YbIn3 [Pm-3m], (111) surface, 7.9 Å film by HISS -> work function 3.76 eV
Ta4AlGe [I422] by DFT-r2SCAN -> density of states within about 0.2 eV of the Fermi level 0.551 states/eV per atom
CsNaPH [P3m1], (11-20) surface, 10.2 Å film by HISS -> calculated smallest direct gap 1.849 eV
γ-tellurium(IV) oxide, P on the O site (P_{O}) (next to 1 Te), 1 in 16 by r²SCAN+D3(BJ) (remark: doubtful) -> calculated widest gap near the Fermi level 1.196 eV [measured: undoped TeO2 (amorphous): optical gap = 3.79 eV (UV optical absorption)]
Rh3Ga4 [R-3m], Au on the Rh site (Au_{Rh}) (14-fold site), 1 in 12 by DFT-PBEsol -> density of states within about 0.4 eV of the Fermi level 0.396 states/eV per atom
cubic barium metastannate [Pm-3m], Cu on the Sn site (Cu_{Sn}), 1 in 7 by DFT-PBEsol -> substitution energy 5.77 eV
Sr2Ga3 [Cmcm], (001) surface, 4.3 Å film by DFT-HSE06 -> density of states within about 0.2 eV of the Fermi level 0.313 states/eV per atom
TiSnPt2Se8 [C2/m], neutral Pt-on-Se antisite (site 3 of 4), 24-atom cell by rev-vdW-DF2 -> density of states within about 0.4 eV of the Fermi level 0.362 states/eV per atom
Co3PtCu3 [R3m], (11-20) surface, 3.8 Å film by vdW-DF2 -> magnetic moment 0.80 μB/atom
TiTaNb2C3 [R3m], (11-20) surface, 6.2 Å film by DFT-HSE06 -> calculated band gap 0.00 eV
VSiO3, thin (001)-oriented layer, about 10 Å thick (on the ordered crystal's own axes), with Se for the outermost O by DFT-HSE06 (remark: doubtful) -> electron affinity 4.63 eV
Y2AuCuSi2 [P-6m2], (11-20) surface, 6.3 Å film by DFT-HSE06 (remark: doubtful: this k-mesh is coarse for a metal) -> work function 4.30 eV
IrSnS4 [C2/m], 2D slab, 2 layers by DFT (LDA) -> density of states within about 0.2 eV of the Fermi level 0.614 states/eV per atom
Zr2TiO6 [P4_2/mnm], (001) surface, 14.1 Å film by DFT-PBEsol -> surface energy 1.92 J/m2
RuNi7 [Fm-3m], Co on the Ru site (Co_{Ru}), 1 in 4 by r²SCAN+rVV10 -> density of states within about 0.4 eV of the Fermi level 1.075 states/eV per atom, spin polarisation near the Fermi level -66.67 %, net spin moment of the cell 28.25 μB, largest spin moment on one atom 1.993 μB
TaMoAs2 [P-3m1], Ti substituting for Mo, 1 in 9 by r²SCAN+SOC -> density of states within about 0.4 eV of the Fermi level 0.423 states/eV per atom